gaseous AsMe2(tBu), name: (tert-butyl)dimethylarsine
functional: binary-encounter-Bethe (BEB) theory on G0W0 levels//ωB97X-D3(BJ)
remark: not checked against measurements
total EI cross section (70 eV): 22.9 Å²
total EI cross section (100 eV): 21.9 Å²
total EI cross section (200 eV): 16.9 Å²
total EI cross section (500 eV): 9.65 Å²
total EI cross section (1000 eV): 5.79 Å²

ordered Hf0.5Zr0.5O2 in Pc, no. 7, substitutional C on the O site neighboring substitutional C on the O site, polar orthorhombic phase, Hf and Zr in alternate (001) planes, charge +1, spin 1/2, on the O site with 2 Hf and 2 Zr at a mean 2.19 Å and the O site with 2 Hf and 2 Zr at a mean 2.19 Å, about C1 symmetry, nucleus: Hf with 6 O at 2.03 to 2.26 Å and 1 C at 2.43 Å, 2.43 Å from the atom with the most spin
functional: HSE
remark: hardly checked against measurements for such a metal; this charge is never the stable one; the isotropic part lacks core polarization
smallest-magnitude principal value of the ¹⁷⁷Hf hyperfine tensor: -11.6 MHz
¹⁷⁷Hf principal hyperfine coupling constant (middle by magnitude): -12.3 MHz
largest-magnitude principal value of the ¹⁷⁷Hf hyperfine tensor: -13.6 MHz

the reaction Al(CH3)2Cl* → Al(CH3)Cl* + CH3* on Al-terminated θ-CuAl2(001) precovered with 2.2 dmap per nm², 1.83 nm² cell, dmap: 1-dimethylamino-2-propoxide
functional: harmonic transition-state theory on rev-vdW-DF2
remark: this method missed its lab check on clean surfaces' barriers; the surface itself rearranges; the layer rearranges into a higher form than its reference, and a lower one may exist; getting through the layer probably has a higher barrier; may be too fast, as any rise to the separated fragments isn't counted
base-10 logarithm of the forward reaction rate constant in s⁻¹ at 200 °C: 5.1
base-10 logarithm of the forward reaction rate constant in s⁻¹ at 300 °C: 6.5
base-10 logarithm of the forward reaction rate constant in s⁻¹ at 400 °C: 7.4
log10 of the reactive sticking coefficient at 300 °C, neglecting site blocking by the layer: -0.7

bare Mo(110) surface, Br atom (bonded to Ti, and to 2 Mo of the surface; one of 2 alike) of intact adsorbed TiBr4, coverage = 0.89/nm2
functional: r²SCAN ΔSCF on r²SCAN+rVV10 geometries
remark: not checked against measurements; partly dissociated, with a bond stretched by over 18%; at best metastable, as a reacted form is lower
Br 3d5/2 binding energy shift relative to Br bonded to Ti in gas-phase TiBr4 (work function of the adsorbate-free surface added): -1.68 eV
Br 3d5/2 BE shift, initial-state part (adsorbate-free surface WF added, reference: Br bonded to Ti in gas-phase TiBr4): 0.60 eV
electronic relaxation part of the work-function-corrected bromine 3d5/2 XPS shift vs. Br attached to Ti in TiBr4 vapour (Φ of the adsorbate-free surface added): -2.28 eV

monoclinic HfO2 in P21/c, Sc on Hf's site next to a vacancy of O, charge +2, spin 1/2, on the O site with 3 Hf at a mean 2.08 Å, about C1 symmetry, nucleus: Hf with 7 O at 2.03 to 2.23 Å, 2.19 Å from the atom with the most spin
functional: r²SCAN on HSE06 geometries
remark: the isotropic part lacks core polarization
isotropic hyperfine coupling constant of ¹⁷⁷Hf: -12.3 MHz
¹⁷⁷Hf anisotropic hyperfine parameter b (A∥ = a + 2b): -0.25 MHz

CH2OH adsorbed on Ir(111) precovered with 1.9 (MeCp) per nm², 1.61 nm² cell
functional: optB88-vdW//rev-vdW-DF2
remark: the same calculation in rev-vdW-DF2 missed its lab check on clean surfaces
energy of formation from CH4(g), H2O(g) and H2(g): 0.91 eV

amorphous InGaZnO4, O atom (bonded to 1 Ga and 2 Zn; to 1 In, 1 Ga and 2 Zn without the defect; 2.77 Å from the defect) at interstitial H (charge +1; as a hydroxyl; nearest metals Ga at 2.5 Å, Ga at 2.5 Å, In at 2.8 Å, In at 2.8 Å and Ga at 3.2 Å)
functional: r²SCAN
remark: not checked against measurements; a learned potential made the glass; includes a lasting rearrangement of the glass; without the cell's charged background, about 0.2 eV higher per unit of positive charge; with the core hole its sign may differ
initial-state O 1s core-level shift (CLS) from the mean O binding energy in the defect-free film: 0.29 eV
O 1s binding energy shift without final-state effects, relative to the same atom in the absence of the defect: -0.19 eV

clean Cu2O(111), etch step COF2(g) → COF (on 1 Cu and 1 O) + F (on 2 Cu), with the surface's Cu-Cu formed, and Cu-Cu, Cu-Cu, Cu-O and Cu-O parted (COF2 breaking its C-F bond), 1.24 nm² slab cell
functional: rev-vdW-DF2//r²SCAN+rVV10
remark: not checked against measurements; the adsorbed state is a chemically bound adduct; the path starts from an adduct; the reference surface relaxed to a lower form; the surface is metastable, as it has a lower form
adsorption energy of the unreacted molecule (negative = exothermic): -0.58 eV